First-principles data

compound	symmetry	system	theory	remark	result
F6 In1 Mg1	Fm-3m, cubic	-	HSE06	-	magnitude of the largest F magnetic moment within atomic spheres 0.17 μB
Cd1 Cl1 H1 O1	P6₃mc, hexagonal	-	r2SCAN+rVV10	-	√⟨u_c²⟩ of Cl at 298 K 0.120 angstrom; u_rms of Cl perpendicular to c at 298 K 0.126 angstrom
beta-NbON	-	Co_Nb defect, reservoirs: phases into which the host would decompose	r2SCAN with HSE06 band edges	further charges may be stable	ΔEf(q = +2) with the Fermi energy at the VBM 5.37 eV; ΔEf(q = +1) with the Fermi energy at the VBM 5.20 eV; ΔEf(q = 0) with the Fermi energy at the VBM 5.87 eV; ΔEf(q = -1) with the Fermi energy at the VBM 7.07 eV; ΔEf(q = -2) with the Fermi energy at the VBM 8.46 eV; ΔEf(q = -3) with the Fermi energy at the VBM 10.38 eV
HgC₃NH₄Cl₂	P-1, triclinic	-	r2SCAN+rVV10	-	Hg-site Vzz -42.3 ×10²¹ V/m²; mercury electric field gradient (EFG) asymmetry parameter 0.44
C1 Ca1 Cu1 Mn1	P4/nmm, tetragonal	-	r2SCAN with spin–orbit coupling	-	orbital moment μL of Mn for spins parallel to the c axis 0.023 μB; orbital magnetic moment of manganese with spins along the a axis 0.011 μB
Hg1 I6 In2 U1	P1, triclinic	-	r2SCAN+U	-	Hg-site Vzz 1.94 ×10²¹ V/m²; mercury electric field gradient (EFG) asymmetry parameter 0.56; size of the Hg NMR quadrupolar coupling CQ 18.1 MHz; maximum mercury nuclear quadrupole resonance (NQR) frequency 9.52 MHz
Fe2 Pt2 Rh1	C2/m, monoclinic	-	r2SCAN	-	Pt-site Vzz -4.85 ×10²¹ V/m²; platinum electric field gradient (EFG) asymmetry parameter 0.57
glassy TaO (atomic ratio Ta:O = 28.6:71.4)	-	Agᵢ defect	HSE06	this method missed its lab check; a learned potential made the glass; only 2 of 6 sites gave a value	σ[ε_vert(0→+1) − E_VBM] over sites 0.09 eV; σ[ε_vert(0→-1) − E_VBM] over sites 0.28 eV; σ[ε_vert(-1→0) − E_VBM] over sites 0.69 eV
Ba1 La2 O7 Sc2	P4₂/mnm, tetragonal	-	r2SCAN	-	polaron mass for electrons 1.9 mₑ
cubic BaSnO₃	-	F_O defect, growth conditions most conducive to defect formation	r2SCAN with HSE06 band edges	further charges may be stable	ΔEf(q = 0) with the Fermi energy at the VBM 0.35 eV
film of Ba₂BiSbO₆(01-12) [R-3] on SrTiO₃(100) [Pm-3m]	-	-	r2SCAN+rVV10 with HSE06 band edges	-	valence band offset of Ba₂BiSbO₆ with respect to SrTiO₃ 1.07 eV; conduction band offset of Ba₂BiSbO₆ with respect to SrTiO₃ 0.33 eV
MgZnSn2As4	I-4	Sn vacancy, site 2d at 0 0.5 0.75	HSE06	further charges may be stable	E(0/2+) - E_VBM 0.07 eV; E_CBM - E(0/2+) 0.91 eV